Calculations on Au on C's site in C (Fd-3m) (charge -2, spin 1/2, about Cs symmetry, nucleus: C with 4 C at 1.52 to 1.55 Å, 2.32 Å from the atom with the most spin) with PBEsol on HSE06 geometries yield an isotropic ¹³C hyperfine coupling constant of 26.0 MHz, a b(¹³C) (where A∥ = a + 2b) of 2.45 MHz and a Voronoi atomic spin population ρ of 0.022 electrons.